Ti diffusion along the Σ5(210)[001] symmetric tilt GB in bcc W
functional: RPBE
remark: the same calculation in r2SCAN missed its lab check
energy barrier for migration along [1-20] of the pair formed by Ti on a W site and a W vacancy: 3.49 eV
migration energy of the Ti interstitial or interstitialcy along [001]: 0.74 eV